First-principles data

C22H10F6 (space group P21/c, No. 14) / r²SCAN / band gap Eg neglecting spin-orbit coupling (r2SCAN): 2.57 eV
ZrAuRbTe3 (space group P21/m, No. 11) / r²SCAN / band gap Eg neglecting spin-orbit coupling (r2SCAN): 0.17 eV
C10H11N3O2 (space group P-1, No. 2) / r²SCAN / band gap Eg neglecting spin-orbit coupling (r2SCAN): 1.42 eV
BiAg5F8 (space group I-4m2, No. 119) / r²SCAN / band gap Eg neglecting spin-orbit coupling (r2SCAN): 1.84 eV
LiBC4O8 (space group Pnma, No. 62) / r²SCAN / band gap Eg neglecting spin-orbit coupling (r2SCAN): 3.92 eV
C8H6S2 (space group P21/c, No. 14) / r²SCAN / band gap Eg neglecting spin-orbit coupling (r2SCAN): 2.58 eV
LiScI4O12 (space group P-1, No. 2) / r²SCAN / band gap Eg neglecting spin-orbit coupling (r2SCAN): 3.88 eV
C18H14N2O4Zn (space group C2/c, No. 15) / r²SCAN / band gap Eg neglecting spin-orbit coupling (r2SCAN): 3.49 eV
BaPtAs2O8 (space group P-3, No. 147) / r²SCAN / band gap Eg neglecting spin-orbit coupling (r2SCAN): 2.87 eV
Be2SrNa2F8 (space group R-3m, No. 166) / r²SCAN / band gap Eg neglecting spin-orbit coupling (r2SCAN): 8.13 eV
LaI2F (space group R3m) / r²SCAN / band gap Eg neglecting spin-orbit coupling (r2SCAN): 3.01 eV
RbInSnAs2 (space group C2/m) / r²SCAN / band gap Eg neglecting spin-orbit coupling (r2SCAN): 0.30 eV
Rb2NiWS4 (space group Fddd) / r²SCAN / band gap Eg neglecting spin-orbit coupling (r2SCAN): 0.85 eV
BaInBi (space group P3m1) / r²SCAN / band gap Eg neglecting spin-orbit coupling (r2SCAN): 0.55 eV
InBaLiF6 (space group P-31c, No. 163) / r²SCAN / band gap Eg neglecting spin-orbit coupling (r2SCAN): 6.40 eV
Ga2Ca2O5 (space group Ima2, No. 46) / r²SCAN / band gap Eg neglecting spin-orbit coupling (r2SCAN): 3.00 eV